| formula | case | functional | remark | result |
|---|---|---|---|---|
| C adlayer on the Si-terminated Mo₃Si(110) surface | surface cell area 1.35 nm² | rev-vdW-DF2 | the surface itself rearranges | work function (11.1 per nm²) 4.80 eV; mean Bader charge per adsorbate (11.1 per nm²) -1.72 e; work function (12.6 per nm²) 4.63 eV; mean Bader charge per adsorbate (12.6 per nm²) -1.74 e |
| an isolated pair of neutral He and Ti atoms | lowest electronic state found, relative to the separate atoms | scalar-relativistic MP2 | not checked against measurements | interaction energy (2 Å apart) 0.746 eV; interaction energy (2.2 Å apart) 0.546 eV; interaction energy (2.4 Å apart) 0.392 eV |
| surface reaction CCCHCC_ads → CHCC_ads + C2_ads at the Al/Rh-terminated (110) surface of RhAl | - | rev-vdW-DF2 | not checked against measurements | reaction energy (each species adsorbed separately) 0.77 eV |
| S at the (112̄1)[11̄00] symmetric tilt boundary in hexagonal close-packed Ru | substitutional at Ru site, 1.19 solute atoms/nm² | LAK + Landauer transport | the same calculation in r2SCAN missed its lab check on pure metals' clean boundaries; may not be converged | specific resistance added to the clean boundary's 0.128 fΩ m²; specific resistance 0.526 fΩ m²; mean electron reflection probability 45.2 %; Landauer conductance per area 0.8598 ×10¹⁵ S/m² |